Computed values

[MACE-MPA-0+D3(BJ) (machine-learned potential)] antiperovskite Ti3AlN, [110] axis strained uniaxially by -3%: energy relative to the unstrained cell = 10.96 meV/atom, uniaxial stress, positive in tension = -8.868 GPa